Computed values

transition-state theory on RPBE//r2SCAN+rVV10 predicts that the etch step (*O)2SiF2 + HF(g) → (*O)SiF3 + *OH (HF breaking the Si-O back bond; once the site has reacted with 1 HF) on amorphous SiO2 with 4.1 OH per nm² (at a site where one Si atom starts bonded to F at 1.57, F at 1.58, O at 1.59, O at 1.61 Å, 1.45 nm² cell) (remark: r2SCAN+rVV10 missed its lab check on barriers; one patch of a glass that a learned potential made; one site of one small amorphous model; the surface is metastable, as it has a lower form) has a common logarithm of the reaction frequency per free site in s⁻¹ at 25 °C, gas supplied at 1 Torr of -16.2, a common logarithm of the reaction frequency per free site in s⁻¹ at 250 °C, gas supplied at 1 Torr of -8.2, a common logarithm of the reaction frequency per free site in s⁻¹ at 600 °C, gas supplied at 1 Torr of -3.8, a log10 of the rate constant (s⁻¹) from the adsorbed state at 25 °C of -10.1 and a log10 of the rate constant (s⁻¹) from the adsorbed state at 250 °C of -0.4. transition-state theory on HSE06-D3(BJ)//r2SCAN+rVV10 with a ωB97M-V cluster correction predicts that the reaction SnH4(g) → SnH3* + H* (dissociative adsorption) at two bonded surface atoms (bare Si and bare Si) on otherwise H-saturated Si(110) (1.25 nm² slab cell) (remark: r2SCAN+rVV10 missed its lab check on barriers) has a log10 of the number of barrier crossings per second per free site from the gas at 1 Torr, 600 °C of 4.5, a log10 of the number of barrier crossings per second per free site from the gas at 1 Torr, 800 °C of 4.2, a log10 of the number of barrier crossings per second per free site from the gas at 1 Torr, 1000 °C of 3.9, a log10 of the rate constant in s⁻¹ from the adsorbed state at 400 °C of 11.1, a log10 of the rate constant in s⁻¹ from the adsorbed state at 600 °C of 11.3 and a log10 of the rate constant in s⁻¹ from the adsorbed state at 800 °C of 11.5.